First-principles data

crystal, symmetry, method, volume [Å3/atom]
monoclinic CsTi2ICl4, C2/m, r²SCAN+U+rVV10, 30.2
Ba3HfTi2O9, P63/mmc, r2SCAN, 13.9